Computed values

Calculations on an O atom (bonded to 1 Ga and 3 Zn; 3.58 Å from the defect) at an O vacancy holding two H (charge +2; as one H on metal and a hydroxyl; the missing O was bonded to 2 Ga and 1 Zn; nearest metals Ga at 1.7 Å, Zn at 2.0 Å, Ga at 2.9 Å, Zn at 3.0 Å and Ga at 3.3 Å) in amorphous GaZnO_x (Ga/Zn = 1/5) with LAK on r²SCAN geometries (remark: such values missed their lab check; a learned potential made the glass) yield a quadrupole coupling C_Q of ¹⁷O of 2.02 MHz. With r²SCAN, we obtain for an O atom (bonded to 3 In and 1 Zn; to 2 In and 1 Zn without the defect; 3.33 Å from the defect) at interstitial H (charge -1; as a hydroxyl; nearest metals In at 2.4 Å, Zn at 2.5 Å, In at 2.7 Å, In at 2.9 Å and In at 2.9 Å) in amorphous InZnO_x (In/Zn = 5/1) (remark: such values missed their lab check; a learned potential made the glass; it may ionize in a larger cell; metals trap two of the electrons, and in HSE06 such forms are almost never as stable as charge +1) a quadrupole coupling C_Q of ¹⁷O of -1.25 MHz and a field-gradient asymmetry η of 0.38. With r²SCAN, we obtain for an O atom (bonded to 4 Zn; 3.53 Å from the defect) at an O vacancy (charge +2; the missing O was bonded to 4 Zn; nearest metals Zn at 1.9 Å, Zn at 2.0 Å, Zn at 2.2 Å, Zn at 2.5 Å and Zn at 3.4 Å) in amorphous phase of In-Ga-Zn-O with 1:1:4 cation stoichiometry (remark: such values missed their lab check; a learned potential made the glass; includes a lasting rearrangement of the glass) a quadrupole coupling C_Q of ¹⁷O of 2.60 MHz and a field-gradient asymmetry η of 0.28. Calculations on an O atom (bonded to 2 In and 1 Ga at 1.82 to 2.18 Å) in amorphous phase of In-Ga-Zn-O with 3:2:1 cation stoichiometry (undefected host, quenched structure no. 8) with LAK on r²SCAN geometries (remark: such values missed their lab check; a learned potential made the glass) yield a quadrupole coupling C_Q of ¹⁷O of 4.84 MHz.